{"compound": "interstitial H near the interface of amorphous Al2O3 on ZnO(11-20)", "system": "5.5 Å into ZnO from interface 1, bonded to 1 O in charge state +1 and to 3 Zn in charge state -1", "method": "HISS", "remark": "one site in one model; shallow levels aren't counted", "charge state stable throughout the band gap of ZnO [e]": 1}